Q: What does DFT (r2SCAN) give for Ga₂Y(112̄0) surface (P6/mmm) (12.7 Å slab)?
A: The DOS near EF (about ±0.2 eV) is 0.544 states/eV per atom.

Task: estimate the DFT-PBEsol result for AlBNP (Pmc2₁).
Answer: volumetric mass density 2.983 g/cm³, mean nearest-neighbor separation 1.774 Å, cell length a 3.223 Å, b 5.718 Å, c 5.001 Å and average bond length from B to its 2 closest atoms 1.608 Å

Task: estimate the MACE-MPA-0 (machine-learned potential) result for Hf2SnGeO8 (I-4m2).
Answer: cell volume per atom 12.7 Å^3/atom

Q: What does PW91 give for MgO₂Zn(010) surface (Pmc2₁) (17.0 Å slab)?
A: The ionization potential is 6.40 eV.